r2SCAN+rVV10//rev-vdW-DF2 run on orthorhombic IrSi(102) slab (Pnma), outer planes as cut: Si/Ir/Si/Ir at depths of 0.0/0.1/0.4/1.0 Å, axes: 5.6 × 3.3 × 6.3 Å (remark: not checked against measurements) finished: surface energy = 3.26 J/m2
r²SCAN run on diamond cubic Si (Fd-3m), interstitial Mg, in its lowest form at each charge finished: relaxation volume (charge +1, Fermi level at the valence band top) = 12.3 Å³, relaxation volume (charge +1, Fermi level at the conduction band bottom) = 9.4 Å³, slope of the formation energy with tensile biaxial strain in the (001) plane (charge +1, Fermi level at the valence band top) = -94 meV/%, slope of the formation energy with tensile strain under uniaxial stress along [110] (charge +1, Fermi level at the valence band top) = -44 meV/%
r²SCAN run on ZrO2:Y,Ti (antipolar Pbca, Y = 6.25% of cations, Ti = 3.12% of cations, compensating V_O = 1.56% of O sites), fully relaxed, single Zr29Y2TiO63 SQS (remark: not checked against measurements) finished: computed band gap (counting any defect levels) = 3.65 eV
r2SCAN+rVV10 run on bare Mo(110) slab, reaction Ru(EtCp)2 → C14H17Ru* + H* (by C-H scission; Ru(EtCp)2 = bis(ethylcyclopentadienyl)ruthenium) at a full inhibitor layer of pyridine (bound by pyridine → C5H4N* + ½ H2; 4.6 per nm²), surface cell area 1.54 nm² (remark: not checked against measurements; the inhibitors move aside, over an unknown barrier) finished: transition-state energy (relative to the separated reactants) = 1.24 eV, activation barrier (from the adsorbed state) = 2.02 eV, shift of the transition-state energy by the inhibitor (inhibited less uninhibited surface, each at its best site) = 4.34 eV, reaction energy (from the separated reactants to the adsorbed products) = 0.72 eV
HSE run on monoclinic ordered In0.125Al0.875N (Cm), hafnium atom occupying an aluminum lattice site, ordered-alloy cell, site 4b, N coordination number 4, mean interatomic distance to these N atoms 1.89 Å (remark: a lower state may be missing; this method missed its lab check on levels) finished: emission width at 300 K (hole capture at charge 0) = 0.65 eV
r²SCAN run on low-density amorphous InGaZnO4 (5.53 g/cm³), Zn atom (bonded to 4 O; 3.97 Å from the defect) at interstitial H (charge -1; as a hydroxyl; nearest metals Ga at 2.3 Å, Zn at 2.4 Å, Zn at 2.7 Å, Ga at 2.8 Å and In at 2.9 Å) (remark: such values missed their lab check; a learned potential made the glass; metals trap two of the electrons, and in HSE06 such forms are almost never as stable as charge +1) finished: quadrupole coupling C_Q of ⁶⁷Zn = 18.0 MHz, field-gradient asymmetry η = 0.62
PBEsol (partly with r2SCAN force constants) + T-matrix and Boltzmann transport run on zinc-blende AlP, nitrogen atom occupying a phosphorus lattice site, neutral, defect concentration 1 × 10²⁰ cm⁻³ (remark: the same calculation in r2SCAN missed its lab check) finished: mean phonon-defect scattering rate from the mass change alone (1 THz) = 0.016 ns⁻¹, mean phonon-defect scattering rate from the mass change alone (1.5 THz) = 0.086 ns⁻¹, mean phonon-defect scattering rate from the mass change alone (2 THz) = 0.30 ns⁻¹, mean phonon-defect scattering rate from the mass change alone (3 THz) = 2.5 ns⁻¹, mean phonon-defect scattering rate from the mass change alone (4 THz) = 11 ns⁻¹, mean phonon-defect scattering rate from the mass change alone (6 THz) = 26 ns⁻¹
ωB97X-D3(BJ) run on gas-phase oxidative addition RhCp + CH3CH2I → Rh(C2H5)CpI finished: Hirshfeld charge on the Rh in the first reactant = 0.23 e, C-I distance (reacting bond in the second reactant) = 2.13 Å, C-I Mayer bond order (reacting bond in the second reactant) = 1.03, Hirshfeld charge on the C at the reaction site in the second reactant = -0.08 e
r2SCAN+rVV10 run on wurtzite AlN with Be on 4.17% of the cation sites and Si on 4.17% of the cation sites, stress-free, one quasi-random Al44Be2Si2N48 cell finished: volume per cation site = 20.42 Å³, c/a ratio = 1.603, mean internal parameter u = 0.3814
r2SCAN+rVV10 + harmonic transition-state theory on rescaled rev-vdW-DF2 geometries and vibrations run on H out-diffusion at Al-terminated Al3Ti(110), hydrogen coverage 1.4 nm⁻², from the most favorable site 2.15–4.3 Å beneath the surface to the most favorable one at most 2.15 Å beneath it, neglecting quantum tunneling (remark: not checked against measurements) finished: log10 of the rate constant in s⁻¹ (200 °C) = 10.4, log10 of the rate constant in s⁻¹ (300 °C) = 10.8, log10 of the rate constant in s⁻¹ (400 °C) = 11.1
optB88-vdW//r2SCAN+rVV10 run on bare Ru(0001) slab, reaction [C4H9S]* + HfCpCl3 → Cl* + [C4H9S]Hf(C5H5)Cl2 (HfCpCl3 = trichloro(cyclopentadienyl)hafnium) at a full inhibitor layer of butanethiol (bound by BuSH → C4H9S* + ½ H2; 5.7 per nm²), less one molecule per cell,, surface cell area 1.57 nm² (remark: not checked against measurements) finished: reaction energy (from the separated reactants to the separated products) = 0.91 eV
TASK run on V_O–H complex near the a-SiO2/a-InGaZnO4 interface, model 2, distance from interface 2 into the amorphous SiO2: 0.5 Å (remark: one site in one model; the passivant doesn't stay bonded at the defect; its depth differs with its charge; the same calculation in HSE06 missed its lab check) finished: transition level above valence band of amorphous InGaZnO4 (+3/+1) = 1.30 eV
r²SCAN run on orthorhombic TiSi2 (Fddd), Ru dissolved, rich conditions defined by equilibrium with the elemental solids or by vacancy formation energies falling to zero, other intermetallic or compound phases disregarded (remark: not checked against measurements) finished: equilibrium activation energy of diffusion as an interstitial, from its most stable site (Ti-rich) = 2.26 eV, equilibrium activation energy of diffusion as an interstitial, from its most stable site (Si-rich) = 3.85 eV
HSE06 ΔSCF on r2SCAN+rVV10 geometries run on OH-terminated α-cristobalite SiO2(101) bearing 4.9 single Si–OH groups per square nanometer, Cl atom (in AlCl3HHfO2; bonded to Hf; one of 2 alike) of the adsorbed product of the step Al-O-H* + HfCl4 → Al-O-HfCl3* + HCl (earlier: AlMe3 monomer binds at O-H and loses Me as CH4, then H2O replaces the grafted group's Me with OH, releasing CH4 (twice)), coverage 0.61 × 10¹⁴ cm⁻² (remark: its lab check passed, but had no case like this; the product may have lower forms) finished: core-level Cl 2p3/2 binding energy (from the vacuum level of the adsorbate-free surface, calibrated to one measured line) = 204.34 eV
HSE06 ΔSCF on r2SCAN geometries run on cubic C (Fd-3m), germanium on a lattice site paired with nitrogen on a lattice site, charge -1, atom: C with 3 C at 1.51 to 1.52 Å and 1 Ge at 1.84 Å, 1.8 Å from the defect (remark: such values missed their lab check) finished: core-level C 1s binding-energy shift (relative to the perfect crystal) = -2.13 eV
PBEsol on rescaled r2SCAN geometries (VASP) run on hexagonal Ge (P63/mmc), substitutional Te on the Ge site at the I3 (T2) (0001) stacking fault, charge state 0 (remark: not checked against measurements; the charge may not stay on the guest; a lower structure may be missing) finished: segregation energy (on the site nearest the fault plane, negative if bound) = 0.084 eV, segregation energy (on the lowest site near the fault, negative if bound) = 0.064 eV
CCSD(T)//ωB97X-D3(BJ) run on gas-phase DI channel e⁻ + CrO2F → 2e⁻ + CrO2⁺ + F (remark: not checked against measurements; some of this molecule's thresholds have a large triples correction; spin-contaminated) finished: thermochemical threshold energy at 0 K = 14.41 eV
harmonic transition-state theory on rev-vdW-DF2 run on dissociation of adsorbed MoH into adsorbed Mo and H on Si-terminated Mo5Si3(110) (remark: this method missed its lab check on barriers; the saddle has no imaginary mode on a rigid slab; DFT didn't follow the whole path) finished: log10 of the forward rate constant in s⁻¹ (200 °C) = 12.2, log10 of the forward rate constant in s⁻¹ (300 °C) = 12.4, log10 of the forward rate constant in s⁻¹ (400 °C) = 12.5
rev-vdW-DF2 run on adlayer of Cp on Si-terminated TiSi(210) (axes b < c < a), supercell area of 0.97 nm² finished: work function (1.0 per nm²) = 4.22 eV, mean Bader charge per adsorbate (1.0 per nm²) = -0.45 e
optB88-vdW//r2SCAN+rVV10 run on amorphous Si3N4 with 4.3 NH2 and 4.3 NH per 100 Å² of surface, reaction N-H* + Mo(PhEt)2 → N-Mo(PhEt)(PhEt·H)* (Mo(PhEt)2 = bis(ethylbenzene)molybdenum), surface cell area 1.16 nm² (remark: not checked against measurements; a structure isn't fully relaxed; its edge-sharing tetrahedra may be unusually reactive; one patch of a glass that a learned potential made; the slab has a lower form) finished: reaction energy (from the separated reactants to the adsorbed products, with the surface annealed) = -0.07 eV
scalar-relativistic MP2 run on an isolated pair of neutral Cd and In atoms, lowest electronic state found, relative to the separate atoms (remark: not checked against measurements) finished: interaction energy (1.6 Å apart) = 21.06 eV, interaction energy (1.8 Å apart) = 9.022 eV, interaction energy (2 Å apart) = 3.730 eV, interaction energy (2.2 Å apart) = 1.379 eV, interaction energy (2.4 Å apart) = 0.344 eV, interaction energy (2.6 Å apart) = -0.056 eV
HSE run on hafnium on the zinc site with added hydrogen near the interface of a-HfO2 on a-InGaZn4O7, distance from interface 1 into the amorphous InGaZn4O7: 2.1 Å (remark: one site in one model; not checked against measurements) finished: binding energy (positive if bound) relative to a free H atom (Fermi level at the VBM of amorphous InGaZn4O7) = 5.42 eV, binding energy (positive if bound) relative to a free H atom (Fermi level at mid-gap of amorphous InGaZn4O7) = 4.19 eV, binding energy (positive if bound) relative to a free H atom (Fermi level at the CBM of amorphous InGaZn4O7) = 2.95 eV
B2GP-PLYP-D3(BJ)//ωB97X-D3(BJ) run on gas-phase dissociative ionization e⁻ + AlMe(OSiMe3) → AlMe + OSiMe3⁺ (rearranged) + 2 e⁻ (remark: not checked against measurements) finished: thermochemical threshold energy at 0 K = 10.24 eV
ωB97M-V//ωB97X-D3(BJ) run on formation of the IrO⁺/OH⁻ ion pair in electron collisions with free IrO(OH) molecules (remark: not checked against measurements) finished: thermochemical threshold energy at 0 K = 12.04 eV